First-principles data

We ran ωB97X-D3(BJ) on gaseous WCp2(OH)2 and found that its dipole moment is 3.64 D.
We ran DFT (r2SCAN) on the Si adatom on the Si-terminated (130) surface of C49 ZrSi2 (bulk-truncated surface, most stable termination) (remark: this method missed its lab check on pure metals' adatoms; a lower path may exist; this ideal face wouldn't be stable in equilibrium) and found that its migration barrier (along [001]) is 0.86 eV, its migration barrier (across [001]) is 1.41 eV and its migration barrier counted from the lowest metastable state on its path (across [001]) is 1.30 eV.
When C on O's site next to Nb on Hf's site in monoclinic HfO2 in P21/c (charge 0, spin 1/2, on the O site with 4 Hf at a mean 2.20 Å, about C1 symmetry, nucleus: O with 3 Hf at 2.14 to 2.24 Å and 1 Nb at 2.23 Å, 2.53 Å from the atom with the most spin) is calculated with DD-PBE0 on HSE06 geometries (remark: this charge is never the stable one), the isotropic ¹⁷O hyperfine coupling a is -28.3 MHz, the axial ¹⁷O hyperfine coupling b (A∥ = a + 2b) is -11.1 MHz, the quadrupole coupling eQVzz/h of ¹⁷O is -1.58 MHz and the net spin on the atom (in its Voronoi cell) is 0.068 electrons.
We ran r²SCAN+rVV10 on a Ta atom (in C12H29N3Ta; bonded to 3 N, and to N of the surface) of the adsorbed product of the step N-H* + Ta(NtBu)(NEt2)3 → N-Ta(NtBu)(NEt2)2* + HNEt2 on NH2- and NH-covered beta-phase Si3N4(0001) (6.0 and 6.0 per nm², respectively) (θ = 0.67 nm⁻²) (remark: the product may have lower forms) and found that its shortest bond length Ta-N is 1.80 Å, its longest bond length Ta-N is 1.99 Å, its bond length Ta-N (to the surface) is 2.02 Å and its height above the adsorbate-free surface's top heavy atom is 2.0 Å.